Simulation summary

- aqueous cleavage of the Si-P bond of SiH2(OH)-PH2 (a cluster model of phosphorus-doped silicon) by OH⁻ with N(CH3)4⁺, 3 additional explicit water molecules, 1 M preassociated etchant, associative pathway: ωB97M-V/SMD//B3LYP-D4 (remark: this method missed its lab check) electronic energy of the reactant complex relative to the separated reactants -77.7 kJ/mol, electronic energy of the first transition state relative to the separated reactants (Si-O forms and H transfer) -31.9 kJ/mol, electronic energy of the first intermediate relative to the separated reactants (adduct) -71.3 kJ/mol, electronic energy of the second transition state relative to the separated reactants (Si-P breaks) -64.0 kJ/mol, electronic energy of the second intermediate relative to the separated reactants (with the bond broken and a new group on the center) -95.5 kJ/mol, electronic energy of the third transition state relative to the separated reactants (H transfer) -76.0 kJ/mol
- wurtzite-phase Al$_{0.67}$Sc$_{0.33}$N (0001) layer between two grounded Ti-terminated TiN (111) contacts, 8 cation planes thick, ordered alloy with zigzag chains of the rarer cation, rock-salt TiN strained to fit the film, single domain, with 1/3 F added for each outermost cation at its top interface: PBEsol on r²SCAN+rVV10 geometries (remark: not checked against measurements; the electrode is strained by up to 5.6%; an interface reacted; a band edge is near the Fermi level in r2SCAN+rVV10, so carriers may spill into the film) difference between the polarities in the two interfaces' mean electron barrier (polarized up minus down) -0.09 eV
- single Al adatom on F-terminated Si(111) (one F per surface Si atom): transition-state theory on HSE06//r²SCAN+rVV10 with r²SCAN+rVV10's prefactor (remark: the same calculation in r2SCAN+rVV10 missed its lab check on barriers; the program warned about an electronic state; an idealized termination; only a scale, as the barrier is under 3 kT) rate per path of hopping in the easiest direction (25 °C) 1.7e+12 s⁻¹, rate per path of hopping in the easiest direction (100 °C) 1.8e+12 s⁻¹, rate per path of hopping in the easiest direction (250 °C) 1.8e+12 s⁻¹, rate per path of hopping in the easiest direction (400 °C) 1.8e+12 s⁻¹
- amorphous In-Zn mixed oxide with a molar In-to-Zn ratio of 1:1, In atom (bonded to 6 O; 3.03 Å from the defect) at an O vacancy with one H 3.4 Å away (charge -1; as H on metal; the missing O was bonded to 3 In and 1 Zn; the metals nearest to the vacant site are Zn at 1.6 Å, In at 1.9 Å, In at 1.9 Å, In at 2.8 Å and In at 3.4 Å): HSE06 on r²SCAN geometries (remark: such values missed their lab check, which had only other elements; a learned potential made the glass; it may ionize in a larger cell; metals trap two of the electrons, and in HSE06 such forms are almost never as stable as charge +1) quadrupole coupling C_Q of ¹¹⁵In 240 MHz
- one Sr atom on free-standing monolayer 1H-MoSe2 with two neighbouring empty Se columns, where it lands: r²SCAN+rVV10 Bader charge of Sr 1.50 e, Hirshfeld moment of Sr 0.16 μB, net spin moment 2 μB, shortest Sr-Se distance 2.92 Å, shortest Sr-Mo distance 3.18 Å
- amorphous In-Zn mixed oxide with a molar In-to-Zn ratio of 1:2, O atom (bonded to 1 In and 3 Zn; 3.89 Å from the defect) at interstitial H (charge +1; as a hydroxyl; nearest metals Zn at 2.3 Å, Zn at 2.4 Å, In at 2.5 Å, Zn at 2.5 Å and Zn at 2.6 Å): HSE06 on r²SCAN geometries (remark: such values missed their lab check; a learned potential made the glass) quadrupole coupling C_Q of ¹⁷O -3.25 MHz
- InGaZnO$_{4}$ in non-crystalline form, one N2 molecule, diffusion bottleneck in a single cell, its center 1.98 Å from the closest atom of the guest-free glass, closest contact d(N–O) = 1.60 Å: PBE0-D3(BJ) on r²SCAN+rVV10 geometries (remark: not checked against measurements; a learned potential made the glass; bonds of the glass change; the gas reacts beyond the saddle; the gas is partly an ion, which semilocal DFT favours; a lower path may be missing) barrier to permeation (highest point of the easiest path through the glass, relative to the free gas) 4.12 eV, barrier to diffusion (highest point of the easiest path through the glass, relative to the lowest site) 2.86 eV
- HfZrO4 (space group Pc), La on Hf's site next to Mg on Hf's site, polar orthorhombic phase, Hf and Zr in alternate (001) planes, charge 0, spin 1/2, about C1 symmetry, nucleus: La with 8 O at 2.20 to 2.98 Å, part of the defect, 4.46 Å from the atom with the most spin: r²SCAN on HSE06 geometries (remark: a lower, rearranged state exists) net spin on the atom (in its Voronoi cell) 0.001 electrons